Calculated properties

With LDA, we obtain for the (100) surface of Mn$_2$Sb in No. 129 (7.7 Å film) (remark: not the ground state; doubtful: it includes the strain energy of another functional's geometry) an E$_{surf}$ of 1.68 J/m².
Calculations on the (100) surface of SnSi2CGe2 in Imm2 (3.8 Å film) with PET-MAD-S 1.6 (machine-learned potential) yield an E$_{surf}$ of 0.98 J/m².
With MACE-MPA-0 (machine-learned potential), we obtain for the (001) surface of face-centered cubic Pt (3.9 Å film) an E$_{surf}$ of 1.91 J/m². When Pt (Fm-3m) is measured, the mean surface energy is 2.28 J/m² (polycrystal).
Calculations on the (010) surface of AlB$_3$N$_3$P in No. 8 (7.0 Å film) with PBE (remark: doubtful: it includes the strain energy of another functional's geometry) yield an E$_{surf}$ of 0.97 J/m².
With PBEsol, we obtain for the (010) surface of monoclinic KO$_3$Cl (8.4 Å film) an E$_{surf}$ of 0.19 J/m².
With LDA, we obtain for the (100) surface of PrOCl in No. 129 (3.9 Å film) an E$_{surf}$ of 0.64 J/m².
Calculations on the (100) surface of HfCoNiSi2 in I-4m2 (7.4 Å film) with PBE+rVV10L (remark: doubtful: it includes the strain energy of another functional's geometry) yield an E$_{surf}$ of 2.63 J/m².
With r2SCAN, we obtain for the (110) surface of FeCo$_2$Pt in No. 47 (4.2 Å film) (remark: doubtful: it includes the strain energy of another functional's geometry) an E$_{surf}$ of 1.86 J/m².
With r2SCAN, we obtain for the (100) surface of RuPdGeSi in No. 4 (4.8 Å film) (remark: doubtful: the cells may differ in a second way, such as a distortion that only some of them made, so their differences needn't come from the stated change) an E$_{surf}$ of 1.25 J/m².
With BLYP, we obtain for the (11-20) surface of In2PAs in P3m1 (6.3 Å film) (remark: doubtful: it includes the strain energy of another functional's geometry) an E$_{surf}$ of 0.33 J/m².
With PBEsol, we obtain for the (11$\bar{2}$0) surface of CuInSe$_2$ in No. 156 (8.1 Å film) an E$_{surf}$ of 0.32 J/m².
With PBE, we obtain for the (10-10) surface of Zn3SSe2 in P63mc (3.4 Å film) an E$_{surf}$ of 0.23 J/m².
With optB88-vdW, we obtain for the (110) surface of half-Heusler LuNiSb in F-43m (4.4 Å film) (remark: doubtful: it includes the strain energy of another functional's geometry) an E$_{surf}$ of 1.36 J/m².
With non-SCC DFTB (tight binding), we obtain for the (100) surface of low cristobalite (SiO$_2$) (5.1 Å film) an E$_{surf}$ of 0.88 J/m². As measured, SiO2 (phase not stated) has a mean surface energy of 0.287 J/m² (surface free energy in vacuo).
With PBEsol, we obtain for the (10$\bar{1}$0) surface of L11 NiCu (5.7 Å film) an E$_{surf}$ of 2.34 J/m².
With PBE, we obtain for the (11$\bar{2}$0) surface of BeGeAs$_2$ in No. 160 (9.7 Å film) an E$_{surf}$ of 0.71 J/m².